Calculated properties

Task: estimate the r²SCAN result for orthorhombic B4NiY (space group #55).
Answer: unscreened plasma energy of free electrons 3.18 eV, least unscreened plasma energy over polarisations 2.23 eV, lowest plasmon 19.28 eV, sunlight absorbed by an opaque piece 52 %, daylight through a 10 nm film 38 % and width of hyperbolic range 0.00 eV

Q: What does r²SCAN give for orthorhombic CrGeV6 (space group #38)?
A: The shear modulus is 60.7 GPa, the Young's modulus is 165 GPa, the Poisson ratio is 0.36, the density is 6.87 g/cm³, the hydrostatic bulk modulus is 203 GPa and the universal anisotropy index is 0.28.

Task: estimate the r2SCAN+rVV10 result for C19H17NS (space group P-1).
Answer: mean Bader basin volume (C) 10.5 Å³, mean Bader basin volume (H) 6.5 Å³, mean Bader basin volume (N) 15.9 Å³ and mean Bader basin volume (S) 28.2 Å³

Task: estimate the r²SCAN result for monoclinic Ni2Pt8Ta (space group #12).
Answer: resistivity times mean free path along worst axis 17.4 ×10⁻¹⁶ Ω m² and spin polarisation of current 9 %

Q: What does r²SCAN give for tetragonal Bi2Cu2HfO4S2 (space group #139)?
A: The shear modulus is 55.9 GPa, the Young's modulus is 146 GPa, the Poisson ratio is 0.30, the density is 8.89 g/cm³, the hydrostatic bulk modulus is 121 GPa and the universal anisotropy index is 0.69.

Task: estimate the r2SCAN+rVV10 result for tetragonal C10H8CdN2O4S (space group #113).
Answer: electrons per atom (filled shells, C 2p) 2.7, band centre from the valence band top (filled shells, C 2p) -5.27 eV, electrons per atom (filled shells, O 2p) 5.0, band centre from the valence band top (filled shells, O 2p) -2.81 eV, electrons per atom (filled shells, S 3p) 1.2 and band centre from the valence band top (filled shells, S 3p) -6.01 eV

Task: estimate the r²SCAN result for AgIr2F11 (space group I4/mcm).
Answer: distance to the next valence band of its spin 0.00 eV

Q: What does r2SCAN+rVV10 give for tetragonal Cl4I2Rb2Tc (space group #139)?
A: The quadrupole coupling size (Tc) is 12.8 MHz, the highest NQR line (Tc) is 2.13 MHz, the field gradient Vzz (I) is 48.4 ×10²¹ V/m², the field gradient's asymmetry (I) is 0.00, the quadrupole coupling size (I) is 805 MHz and the highest NQR line (I) is 242 MHz.

Q: What does r²SCAN give for Ba4CePu3O12 (space group Im-3m)?
A: The volume is 17.1 Å³/atom.

Task: estimate the r2SCAN+rVV10 result for orthorhombic Ra2Se4U (space group #55).
Answer: formation energy -1.97 eV/atom

Q: What does r²SCAN give for MgZn3S4 (space group P-43m)?
A: The field gradient's asymmetry (S) is 0.00, the quadrupole coupling size (S) is 7.74 MHz and the highest NQR line (S) is 3.87 MHz.

Q: What does r2SCAN+U give for monoclinic MnO5Se (space group #15)?
A: The bulk modulus is 83 GPa.

Q: What does r²SCAN give for Ca3AgSn12 (space group P4/mmm)?
A: The reflectance (450 nm) is 79 %, the reflectance (550 nm) is 84 %, the reflectance (633 nm) is 84 % and the reflectance (650 nm) is 84 %.

Task: estimate the r²SCAN result for trigonal Cr4TiZr (space group #164).
Answer: mean Bader charge (Zr) 1.23 e, mean Bader charge (Ti) 1.25 e and mean Bader charge (Cr) -0.62 e

Q: What does r²SCAN give for tetragonal LaMnNiSi2 (space group #119)?
A: The mean Bader charge (La) is 1.49 e, the mean Bader charge (Mn) is 0.42 e, the mean Bader charge (Ni) is -0.44 e and the mean Bader charge (Si) is -0.73 e.

Q: What does r2SCAN shifted to the HSE06 gap give for 2H-LiNbS2 (space group P63/mmc)?
A: The refractive index at long wavelengths is 3.36, the electronic permittivity is 11.3, the refractive index at 589 nm is 4.50, the birefringence at long wavelengths is 0.799, the birefringence at 589 nm is 1.960 and the onset of direct absorption at 1 per μm is 1.95 eV.

Task: estimate the r2SCAN+rVV10 result for monoclinic Pb3Se6Tl2U (space group #12).
Answer: sizes of spin moments (with spin-orbit coupling, U) 1.88 μB

Task: estimate the r²SCAN result for Zr2ON2 (space group Cc).
Answer: energy above hull 84 meV/atom, cohesive energy 7.08 eV/atom and density 5.83 g/cm³

Task: estimate the r2SCAN shifted to the HSE06 gap result for tetragonal HfPd4Sb4Ti2 (space group #121).
Answer: refractive index at long wavelengths 4.16, electronic permittivity 17.3, refractive index at 589 nm 5.22, birefringence at long wavelengths 0.000, birefringence at 589 nm 0.754 and onset of direct absorption at 1 per μm 1.52 eV

Task: estimate the HSE06 result for tetragonal AsPY2 (space group #123).
Answer: calculated band gap 0.00 eV

Task: estimate the r²SCAN result for tetragonal MgPd7Sb2 (space group #139).
Answer: nearest neighbours (Pd–Sb) 2.63 Å, nearest neighbours (Mg–Pd) 2.79 Å and nearest neighbours (Pd–Pd) 2.79 Å

Q: What does r²SCAN give for Li13Sn5 (space group P-3m1)?
A: The mean interband ε2 from 800 to 2500 nm is 13.

Task: estimate the HSE06 result for triclinic C12H16O5 (space group #2).
Answer: calculated band gap 5.27 eV

Q: What does r²SCAN give for monoclinic Pd3Sc4Zn2 (space group #12)?
A: The unscreened plasma energy of free electrons is 3.57 eV, the least unscreened plasma energy over polarisations is 3.29 eV, the lowest plasmon is 12.14 eV, the plasmonic quality −ε1/ε2 at 633 nm is 0.06, the sunlight absorbed by an opaque piece is 44 % and the daylight through a 10 nm film is 37 %.